r2SCAN+rVV10 run on Li3ErI6 (space group C2) finished: εs = 10.0
r2SCAN run on zircon (ZrSiO4) finished: εs = 12.4; vs lab value: static permittivity = 12.5 (zircon)